Heusler Co2MnSi [Fm-3m]
functional: DFT-r2SCAN
calculated density: 7.66 g/cm^3
formation energy with respect to competing phases: -122 meV atom⁻¹
cohesive energy per atom: 4.83 eV/atom
N(EF): 0.28 per eV per atom

1T-Nb2CS2
functional: vdW-DF3-opt2
calculated density: 5.49 g/cm^3
formation energy with respect to competing phases: 11 meV atom⁻¹
N(EF): 0.27 per eV per atom

Nb5Si3B [P63/mcm, No. 193]
functional: DFT-r2SCAN
calculated density: 6.99 g/cm^3
formation energy with respect to competing phases: -6 meV atom⁻¹
cohesive energy per atom: 6.57 eV/atom
N(EF): 0.46 per eV per atom

aluminum diboride [P6/mmm, No. 191]
functional: DFT-PBEsol
calculated density: 3.18 g/cm^3
formation energy with respect to competing phases: 2 meV atom⁻¹
N(EF): 0.12 per eV per atom
measured: density = 3.19 g/cm³ (298 K)